A15 IrTi3, ε_biax = +3.6% in the (001) plane by DFT-r2SCAN => calculated density 8.798 g/cm3, average nearest-neighbor distance ⟨d_NN⟩ 2.554 angstrom, minimum distance from Ir to its nearest neighbors 2.700 angstrom, longest Ir–neighbour distance in the first coordination sphere 2.890 angstrom, out-of-plane strain normal to (001) -5.252 %
SnOsTaLi in F-43m, cubic by MS0 => volume 15.4 Å³ per atom
KRb2CsH4 in P4/mmm, tetragonal, ε_biax = -3% in the (001) plane by WC => calculated E_g (direct) 2.081 eV
InKO2 in P63/mmc, hexagonal by optPBE-vdW => minimum optical phonon frequency ω_min at the Γ point (imaginary modes negative) 51.62 1/cm
HfAg5 in P4/mmm by MACE-MPA-0 (machine-learned potential) => heat of formation 0.02 eV per atom
InScPbCa in F-43m, cubic by DFT-r2SCAN (remark: without LO-TO splitting) => highest optical phonon frequency at Γ 177 1/cm
Y3AlN4 in R3m by SevenNet-0 (machine-learned potential) => volume 16.8 Å³ per atom
TiHf2GeC4 in P3m1, trigonal by DFT-PBEsol => volume 14.1 Å³ per atom